Simulation summary

C (Fd-3m), As on C's site next to Be on C's site, in its lowest form at each charge
functional: HSE06
minimum principal component of the elastic dipole tensor for q = 0 (positive = expansive): 22.4 eV
second-largest principal component of the elastic dipole tensor for charge state 0 (positive if the defect expands the lattice): 44.6 eV
largest principal value of the elastic dipole tensor in charge state 0 (positive for lattice expansion): 44.6 eV